{"compound": "strontium silver lithium silicide SrAgLiSi2", "space_group": "I-4m2", "system": "lattice fixed to that of SrAgCuSi2", "method": "r²SCAN", "300 K lattice-scattering resistivity in the basal plane [μΩ cm]": 18.64, "c-axis electron-phonon resistivity at 300 K [μΩ cm]": 12.13, "total EPC strength λ": 0.374, "conduction-electron mean free path at 300 K [nm]": 9.581}
{"compound": "hafnium tin sulfide Hf2Sn3S10", "space_group": "P-3m1", "method": "HSE06+D3(BJ)", "cell volume per atom [Å^3/atom]": 21.5}
{"compound": "Ir2CuZn5 intermetallic", "space_group": "I4/mmm", "method": "HSE06", "calculated bandgap [eV]": 0.00}
{"compound": "ThCr2Si2-type LaCo2P2", "expt.": "saturation moment per atom = 0.156 μB (tetragonal, magnetic measurement)", "method": "r2SCAN+SOC", "total magnetic moment per atom [Bohr magnetons per atom]": 0.26}
{"compound": "strontium calcium fluoride SrCa2F6", "space_group": "P-31m", "system": "biaxial ε∥ = +1.6%, (0001) plane", "method": "PBEsol", "remark": "without LO-TO splitting", "top zone-centre optical mode [cm-1]": 381}
{"compound": "calcium gold zinc germanide CaAuZn2Ge", "space_group": "I4mm", "method": "r²SCAN", "wavenumber of the lowest-lying optical phonon at the Brillouin zone centre (negative if imaginary) [cm-1]": 66.61}
{"compound": "Zn5OSe4", "space_group": "I-4m2", "method": "r²SCAN", "wavenumber of the lowest-lying optical phonon at the Brillouin zone centre (negative if imaginary) [cm-1]": 50.73}
{"compound": "Rb2Ag2TiSe4", "space_group": "C222", "method": "MACE-MPA-0 (machine-learned potential)", "ΔHf [eV/atom]": -0.93}
{"compound": "D022 Pd3In", "system": "under 5 GPa", "method": "r²SCAN", "cell volume per atom [Å^3/atom]": 15.5}
{"compound": "YP5", "space_group": "P21/m", "system": "+1.6% uniaxial strain along [010]", "method": "SG4", "cell volume per atom [Å^3/atom]": 19.3}
{"compound": "AgCuGa2Te3S", "space_group": "Cm", "system": "biaxial ε∥ = +1.5%, (001) plane", "method": "r2SCAN+SOC", "strain energy per atom [meV atom⁻¹]": 2.278, "mean biaxial stress (tension positive) [GPa]": 0.905}
{"compound": "CaAl2Ge2O8", "space_group": "P-3", "system": "lattice fixed to that of SrAl2Ge2O8", "expt.": "unstrained CaAl2Ge2O8 (phase not stated): refractive index = 1.647 (at 589 nm, greatest principal value)", "method": "HSE06+BSE", "ground-state direct-exciton binding energy [eV]": 0.942, "E_opt (first bright exciton) [eV]": 4.599, "refractive index n at 589 nm with electron-hole interaction": 1.732}
{"compound": "SrRh2As2", "space_group": "P3221", "method": "r2SCAN+rVV10", "density of states N(E) averaged over approximately EF ± 0.4 eV [states/eV per atom]": 0.277}
{"compound": "ZrW2SSe5", "space_group": "Cm", "method": "r2SCAN+rVV10", "density ρ [g/cm3]": 7.383, "average nearest-neighbor distance [angstrom]": 2.531, "a-axis lattice constant [angstrom]": 14.25, "cell length b [angstrom]": 3.425, "unit-cell edge length c [angstrom]": 8.731, "cell angle beta (conventional cell) [deg]": 110.8}
{"compound": "Y2ZnIn", "space_group": "P4/mmm", "system": "-1.2% uniaxial strain along [001]", "method": "HSE06", "wavenumber of the lowest-lying optical phonon at the Brillouin zone centre (negative if imaginary) [cm-1]": 104.5}
{"compound": "In2SeS5", "space_group": "P1", "method": "r2SCAN+D3(BJ)", "cell volume per atom [Å^3/atom]": 25.7}
{"compound": "BaPdLi2 intermetallic", "space_group": "R-3m", "method": "r2SCAN+SOC", "ΔHf [eV/atom]": -0.20}
{"compound": "GaAl3AsP2Sb", "space_group": "Amm2", "method": "HSE06", "cell volume per atom [Å^3/atom]": 23.1}
{"compound": "scandium aluminum nitride ScAlN2", "space_group": "P4/mmm", "system": "biaxial ε∥ = +2.4%, (001) plane", "method": "r²SCAN", "out-of-plane strain normal to (001) [%]": -1.537}
{"compound": "HBr phase III", "space_group": "Cmc21", "system": "at 1 GPa", "method": "LDA", "remark": "without LO-TO splitting", "top zone-centre optical mode [cm-1]": 1672}
{"compound": "BaAl2SiSe6", "space_group": "P1", "system": "biaxial ε∥ = +1.2%, (010) plane", "method": "r²SCAN", "cell volume per atom [Å^3/atom]": 27.3}
{"compound": "3R-NbSe2", "method": "vdW-DF3-opt2", "density of states N(E) averaged over approximately EF ± 0.4 eV [states/eV per atom]": 0.737}
{"compound": "lithium cobalt silicide LiCo2Si", "space_group": "Fm-3m", "method": "r²SCAN", "wavenumber of the lowest-lying optical phonon at the Brillouin zone centre (negative if imaginary) [cm-1]": 273.3}
{"compound": "TaW2Mo intermetallic", "space_group": "F-43m", "method": "PBEsol", "remark": "without LO-TO splitting", "top zone-centre optical mode [cm-1]": 232}
{"compound": "TiTaWRu intermetallic", "space_group": "P4mm", "method": "MACE-MPA-0 (machine-learned potential)", "bulk modulus K [GPa]": 233}
{"compound": "Si2CGe", "space_group": "P63mc", "system": "biaxial ε∥ = -1.5%, (0001) plane", "method": "HSE06", "calculated bandgap [eV]": 0.00}
{"compound": "AuBO2", "space_group": "Cc", "method": "r²SCAN", "remark": "doubtful: two programs disagree under PBEsol", "a-axis lattice constant [angstrom]": 4.149, "cell length b [angstrom]": 12.55}
{"compound": "LuIn2Al intermetallic", "space_group": "P4/mmm", "method": "PBEsol", "cell volume per atom [Å^3/atom]": 21.3}
{"compound": "rock-salt InN", "space_group": "Fm-3m", "system": "+6.75% [110]/[001] shear strain", "expt.": "unstrained InN (P63mc): band gap = 0.7 eV (300 K, direct)", "method": "HSE12+SOC", "calculated smallest direct gap [eV]": 2.034, "strain energy per atom [meV atom⁻¹]": 25.22, "shearing stress (τ) [GPa]": 9.675}
{"compound": "tungsten germanide WGe2", "space_group": "I4/mmm", "system": "+1.5% [100] uniaxial strain", "method": "r²SCAN", "cell volume per atom [Å^3/atom]": 15.2}
{"compound": "magnesium mercury zinc selenide MgHgZn2Se4", "space_group": "P3m1", "method": "PBEsol", "conduction-band effective mass [mₑ]": 0.06}
{"compound": "manganese cobalt telluride MnCoTe", "space_group": "F-43m", "method": "PET-OMat-S (machine-learned potential)", "cell volume per atom [Å^3/atom]": 16.9}